Simulation summary

When the Sb + Hf system (two neutral atoms in free space) (projectile: Sb, target: Hf at rest, energy: lab frame, scattering: classical, potential: repulsive part, state: lowest found) is calculated with scalar-relativistic r²SCAN (remark: not checked against measurements), the nuclear stopping cross-section εn at an incident energy of 168 eV is 456 eV Å², the nuclear stopping cross-section εn at an incident energy of 505 eV is 876 eV Å², the nuclear stopping cross-section εn at an incident energy of 1682 eV is 1660 eV Å² and the nuclear stopping cross-section εn at an incident energy of 5047 eV is 2810 eV Å².
When the B + Sn system (two neutral atoms in free space) (projectile: Sn, target: B at rest, energy: lab frame, scattering: classical, potential: repulsive part, state: lowest found) is calculated with scalar-relativistic r²SCAN (remark: not checked against measurements), the nuclear stopping cross-section εn at an incident energy of 1198 eV is 481 eV Å², the nuclear stopping cross-section εn at an incident energy of 3594 eV is 807 eV Å², the nuclear stopping cross-section εn at an incident energy of 11981 eV is 1250 eV Å² and the nuclear stopping cross-section εn at an incident energy of 35944 eV is 1590 eV Å².
When the Se + Ba system (two neutral atoms in free space) (projectile: Ba, target: Se at rest, energy: lab frame, scattering: classical, potential: repulsive part, state: lowest found) is calculated with scalar-relativistic r²SCAN (remark: not checked against measurements), the nuclear stopping cross-section εn at an incident energy of 274 eV is 693 eV Å², the nuclear stopping cross-section εn at an incident energy of 822 eV is 1270 eV Å², the nuclear stopping cross-section εn at an incident energy of 2739 eV is 2290 eV Å² and the nuclear stopping cross-section εn at an incident energy of 8217 eV is 3580 eV Å².
We ran scalar-relativistic r²SCAN on the Ge + Xe system (two neutral atoms in free space) (projectile: Ge, target: Xe at rest, energy: lab frame, scattering: classical, potential: repulsive part, state: lowest found) (remark: not checked against measurements) and found that its nuclear stopping cross-section εn at an incident energy of 155 eV is 361 eV Å², its nuclear stopping cross-section εn at an incident energy of 466 eV is 661 eV Å², its nuclear stopping cross-section εn at an incident energy of 1553 eV is 1220 eV Å² and its nuclear stopping cross-section εn at an incident energy of 4660 eV is 1900 eV Å².